Calculated properties

We ran rev-vdW-DF2 on SiH3Cl adsorbed on Si-terminated tetragonal WSi2(112) precovered with 4.8 CH3 per nm² (1.24 nm² cell) and found that its intramolecular Si–H bond length of the adsorbed species is 1.49 angstrom and its intramolecular Si–Cl bond length of the adsorbed species is 2.07 angstrom. We ran LAK on r²SCAN geometries on a Ga atom (with a share of the trapped electrons; neighbours O at 1.86, 1.87 and 1.89 Å; nearest metal Ga at 2.49 Å; 5.09 Å from the defect) at interstitial H (charge -1; as a hydroxyl; nearest metals Zn at 2.3 Å, Ga at 2.6 Å, In at 2.7 Å, In at 2.7 Å and In at 2.8 Å) in a-In–Ga–Zn–O with cation ratio In:Ga:Zn = 1:2:1 (remark: such values missed their lab check; a learned potential made the glass; metals trap two of the electrons, and in HSE06 such forms are almost never as stable as charge +1; includes a lasting rearrangement of the glass) and found that its ⁷¹Ga QCC (C_Q) is -21.9 MHz and its electric field gradient asymmetry parameter is 0.15. We ran DD-r²SCAN on the (Si_N–Al_Si) defect complex in β-Si3N4 [P63/m, no. 176] (N site in a shell of 3 Si, mean radius 1.73 Å, charge states +3 and +2 with net moments of 1 μB and 0 μB respectively, the +3 state being metastable) (remark: it has rearranged away from the named sites; one charge is never the lowest (negative U); such values missed their lab check) and found that its PL FWHM (0 K, electron capture, initial charge +3) is 0.64 eV. When the transition state of the gas-phase reaction CoCp(CO)2 + Si(OCH3)(OSiH3)3 → Co(CH3O)(CO)2 + Si(OSiH3)3(cyclo[CHCHCHCHCH]) (singlet path, step 2 of 2; second reactant: a molecular model of a methoxy group; surface modeled: silica) is calculated with ωB97X-D3(BJ), the r(Si–C) for the bond made in the reaction is 1.90 angstrom and the Si-C MBO (bond formed on reaction) is 0.86. When an O atom (bonded to 4 Zn; 3.81 Å from the defect) at interstitial H (charge +1; as a hydroxyl; nearest metals Zn at 2.4 Å, Zn at 2.5 Å, Zn at 2.5 Å, Zn at 2.6 Å and In at 2.7 Å) in amorphous ternary oxide containing indium and zinc in a mole ratio of 1 to 5 is calculated with DFT-r2SCAN (remark: not checked against measurements; a learned potential made the glass; without the cell's charged background, about 0.2 eV higher per unit of positive charge; with the core hole its sign may differ), the O 1s XPS binding energy shift (initial-state approximation) referenced to the mean of all O sites in the defect-free film is 0.09 eV and the O 1s binding energy shift without final-state effects, relative to the same atom in the absence of the defect is -0.05 eV. We ran DFT (LDA) on sphalerite-type AlN with Be and Ti occupying 25% and 25% of the cation sublattice, respectively (stress-free, Al24Be12Ti12N48 SQS supercell, one configuration) (remark: not checked against measurements) and found that its cell length a is 4.303 angstrom. When 3C-SiC (F-43m) with Zn on 3.12% of the C sites (1.5×10²¹ cm⁻³) (periodic array of neutral dopants, at the undoped r2SCAN lattice, no spin-orbit coupling) is calculated with LAK on r²SCAN geometries (remark: not checked against measurements), the v/v0 of the valence band, unfolded, at the energy one hole per dopant would reach is 0.91, the spectral weight remaining in the unfolded VB where the Fermi level would lie for one hole per dopant is 72 %, the Zn character of the VB at the one-hole-per-dopant Fermi level is 0.9 % and the undoped valence-band weight on the to-be-substituted atom at EF for a hole density equal to the dopant density is 2.3 %. We ran LAK on r²SCAN geometries on an O atom (bonded to 4 In; 3.31 Å from the defect) at an O vacancy holding one H (charge +1; as H on metal; the missing O was bonded to 2 Ga and 1 Zn; nearest metals Ga at 1.8 Å, Zn at 1.9 Å, Ga at 2.8 Å, Ga at 3.2 Å and In at 3.5 Å) in a-In–Ga–Zn–O with cation ratio In:Ga:Zn = 10:1:1 (remark: such values missed their lab check; a learned potential made the glass) and found that its ¹⁷O QCC (C_Q) is 1.77 MHz. When the third transition state for cleavage of the Hf-O bond of Hf(OH)3-OHf(OH)3, a cluster model of HfO2, by HF2⁻ in the presence of NH4⁺ in aqueous solution (3 further explicit waters, etchant at 1 mol/L, its parts already together, a path on which the metal first binds the new group; at this point: Hf-O breaks) is calculated with ωB97M-V/SMD//B3LYP-D4, the Wiberg bond index of the Hf–O bond to the leaving group is 0.11, the intrinsic atomic orbital (IAO) charge on the Hf center is 1.78 e and the intrinsic atomic orbital (IAO) charge of the departing oxygen is -0.85 e. When O vacancy with 2 added H atoms near the amorphous HfO2/amorphous Al2O3 interface (within non-crystalline Al2O3, 0.1 Å from interface no. 1) is calculated with DFT-r2SCAN (remark: one site in one model; includes a wider rearrangement of the stack; not checked against measurements), the energy gained by binding 2 separate interstitial H atoms from 4.6 Å into a-Al2O3 (positive if bound), EF at the bottom of the a-HfO2 conduction band is 0.58 eV. When the reaction Si-O-H* + InMe3 → Si-O-InMe2* + CH4 (next cycle's ligand exchange; following O-H* + SiCl4 → O-SiCl3* + HCl and then O-SiCl3* + H2O → O-SiCl2(OH)* + HCl and then O-SiCl2(OH)* + H2O → O-SiCl(OH)2* + HCl and then O-SiCl(OH)2* + H2O → O-Si(OH)3* + HCl; the grafted Si is bonded to one O of the surface) on hydroxylated α-cristobalite SiO2(101) (single silanols, 4.9 OH/nm²) (1.63 nm² supercell) is calculated with transition-state theory on rev-vdW-DF2//r²SCAN+rVV10 (remark: r2SCAN+rVV10 missed its lab check on barriers), the log10 of the pseudo-first-order rate constant (s⁻¹) for reaction of a free site with the gas at 1 Torr and 100 °C is 3.2, the log10 of the pseudo-first-order rate constant (s⁻¹) for reaction of a free site with the gas at 1 Torr and 200 °C is 2.7, the log10 of the pseudo-first-order rate constant (s⁻¹) for reaction of a free site with the gas at 1 Torr and 300 °C is 2.4, the log10 of the pseudo-first-order rate constant (s⁻¹) for reaction of a free site with the gas at 1 Torr and 400 °C is 2.2, the log10 of the rate constant (s⁻¹) for reaction from the adsorbed state at 100 °C is 6.2 and the log10 of the rate constant (s⁻¹) for reaction from the adsorbed state at 200 °C is 7.5. We ran transition-state theory on r²SCAN+rVV10 on the reaction Se-Se + CH3OH → Se-OCH3 + H-Se of one molecule with one Se-Se bond in GeSe2 in the amorphous state (at one 2.38 Å bond picked for a low transition state, with the attacked Se bonded to 1 Ge and 1 Se, and the leaving Se to 1 Ge and 1 Se at an angle of 96° to the bond) (remark: not checked against measurements; a learned potential made the glass; a higher saddle may lie on the way; counted from a lower form of the glass; no tunnelling or back reaction) and found that its base-10 logarithm of the per-bond reaction rate in s⁻¹ under equilibrium with the gas phase (p = 1 bar, T = 400 °C) is -5.6 and its base-10 logarithm of the per-bond reaction rate in s⁻¹ under equilibrium with the gas phase (p = 1 bar, T = 900 °C) is -1.2. We ran HSE06 (partly with r²SCAN force constants) + T-matrix and Boltzmann transport on the point defect Mn_Si in diamond cubic Si [Fd-3m, no. 227] (defect charge +1, spin moment 2 μB, concentration 1·10²⁰ cm⁻³, neglecting scattering by free electrons and holes) (remark: the same calculation in r2SCAN missed its lab check on dopants that give free carriers; leaves out scattering by the defect's spin or reorientation; from a small supercell, whose images affect the defect strongly) and found that its average inverse phonon lifetime due to defects at 1 THz is 0.29 ns⁻¹, its average inverse phonon lifetime due to defects at 1.5 THz is 1.9 ns⁻¹, its average inverse phonon lifetime due to defects at 2 THz is 13 ns⁻¹, its average inverse phonon lifetime due to defects at 3 THz is 120 ns⁻¹, its average inverse phonon lifetime due to defects at 4 THz is 120 ns⁻¹ and its average inverse phonon lifetime due to defects at 6 THz is 120 ns⁻¹. We ran LC-ωPBE-D3(BJ)/SMD//B3LYP-D4 on the H3O⁺-assisted cleavage of the Si–N bond of Si(NHSiH3)2(NH2)-NHSiH3 (a Si3N4 model cluster) by H3PO4 in water (associative reaction path, 1 M etchant as a preformed complex, 3 added explicit waters) (remark: this method missed its lab check) and found that its reactant-complex free energy at 25 °C, referenced to the free reactants is -36.3 kJ mol⁻¹, its free energy of the Si–O bond-forming transition state TS1 relative to the isolated reactants at 25 °C is 1.1 kJ mol⁻¹, its free energy of intermediate 1 (adduct) at 25 °C with respect to the separated reactants is -31.6 kJ mol⁻¹, its relative Gibbs energy of TS2 (hydrogen transfer, 25 °C, separated reactants as zero) is -28.8 kJ mol⁻¹, its Gibbs energy ΔG of the 2nd intermediate (addition complex) relative to the infinitely separated reactants at 25 °C is -55.2 kJ mol⁻¹ and its G_rel of the 3rd TS (Si-N bond-breaking step, T = 25 °C, zero at isolated reactants) is -34.1 kJ mol⁻¹. When the bound B–vacancy pair, with the vacancy on the Ru site, in RuO2 [P42/mnm, no. 136] (B coordinated by 3 O) is calculated with RPBE on rescaled r²SCAN geometries (remark: not checked against measurements; run without spin, though r2SCAN would give the crystal moments), the vacancy trapping energy of interstitial boron neglecting zero-point energy (positive when trapping is favorable) is 2.26 eV and the B–vacancy binding energy (relative to interstitial B, positive for attraction, with r2SCAN ZPE correction) is 2.25 eV. When the point defect La_In in cubic InAs [F-43m, no. 216] (charge state q = 0) is calculated with HSE06 (partly with r²SCAN force constants) + T-matrix (remark: not checked against measurements; from a small supercell, whose images affect the defect strongly), the ν_res, lowest resonant scattering frequency of phonons, sharp or broad, from phase shifts is 1.1 THz.